At the r²SCAN+rVV10 level, a short-circuited Pt(001)/BaTiO3(001)/Pt(001) capacitor with a tetragonal P4mm film (17 cation planes thick, ending in BaO, fcc Pt strained to fit the film, abrupt single-domain model, with Pb in place of all the outermost cations at its top interface, polarized toward the top interface, at the interface that the polarization points toward) (remark: not checked against measurements) shows a 2D density of Pb(film)···Pt(electrode) close contacts of 6.4 per nm², a d_min(Pb_film–Pt_electrode) of 2.67 angstrom and a mean contact distance between the film's lead and the electrode's platinum atoms of 2.67 angstrom.